Calculated properties

According to G0W0@ωB97X-D3(BJ)//ωB97X-D3(BJ), gaseous NbCl5(OH2) (name: aquapentachloroniobium) (remark: not checked against measurements) has a BE of occupied level 1 (levels counted from the highest, degeneracies grouped) of 10.7 eV, a BE of occupied level 2 (levels counted from the highest, degeneracies grouped) of 11.4 eV, a BE of occupied level 3 (levels counted from the highest, degeneracies grouped) of 11.7 eV, a BE of occupied level 4 (levels counted from the highest, degeneracies grouped) of 12.1 eV, a BE of occupied level 5 (levels counted from the highest, degeneracies grouped) of 12.6 eV and a BE of occupied level 6 (levels counted from the highest, degeneracies grouped) of 12.8 eV.